{"compound": "MoWSe2Te2", "space_group": "P-6m2", "system": "1 + 1 superlattice", "method": "PBE+D3(BJ)", "frequency of the highest optical mode at Γ in the computed cell [cm^-1]": 336.1, "harmonic average of the effective mass of holes over crystal directions [m_e]": 0.589, "G_Hill [GPa]": 43.84, "VRH Young's modulus [GPa]": 103.5, "c11 [GPa]": 168.4, "c12 [GPa]": 31.84}
{"compound": "orthorhombic AgPt", "space_group": "Pmmm, #47", "system": "3/3 SL", "method": "DFT (PBE)", "density [g/cm^3]": 15.23, "mean distance to the closest neighbouring atom [angstrom]": 2.803, "a-axis lattice constant [angstrom]": 2.827, "lattice constant b [angstrom]": 4.029, "lattice parameter c [angstrom]": 8.698, "Ag–neighbour distance averaged over the 12 closest atoms [angstrom]": 2.877}
{"compound": "SnSSe", "system": "2D form", "method": "revPBE+D3", "remark": "doubtful", "CBM depth below vacuum [eV]": 5.57}
{"compound": "monoclinic ordered Mg0.5Cd0.5Cl2", "space_group": "C2/m, #12", "method": "PBE+D3", "volume per atom [Å^3/atom]": 24.0}
{"compound": "trigonal TiPtSe2Te2", "space_group": "P3m1, #156", "system": "1/1 SL", "method": "r2SCAN meta-GGA", "remark": "doubtful", "density of states within about 0.4 eV of the Fermi energy [states/eV per atom]": 0.326}
{"compound": "InGa3As2SbP", "space_group": "Pm", "system": "1 + 1 superlattice", "method": "DFT (PBEsol)", "formation enthalpy [eV per atom]": -0.19}
{"compound": "hexagonal ordered LiTa0.5Nb0.5NCl", "space_group": "P-6m2, #187", "system": "1/1 SL", "method": "r2SCAN+rVV10", "theoretical energy gap [eV]": 0.00}
{"compound": "ordered In0.5Ga0.5S", "system": "2D form, bilayer, 180° twist, S above a hollow site", "method": "rVV10", "remark": "doubtful", "VBM depth below vacuum [eV]": 6.43}